CsK$_3$RbF$_5$ (Cm, No. 8) was studied in r²SCAN50+SOC (remark: doubtful: it includes the strain energy of another functional's geometry), where its energy of mixing from CsRb4F5 and CsK4F5 in the C2/m structure equals 2.285 meV/atom.